* kalsilite (AlKSiO$_4$) [P6$_3$], +2% equibiaxial strain in (0001), other strain components zero: DFT (PBEsol) static dielectric constant ε$_0$ 8